Computed values

monoclinic niobyl phosphate (Cc, no. 9) was studied in r2SCAN, where its theoretical band-gap energy equals 3.67 eV.
Within HSE06, orthorhombic Cu2SbAs (Amm2, no. 38) is found to have a theoretical band-gap energy of 0.00 eV.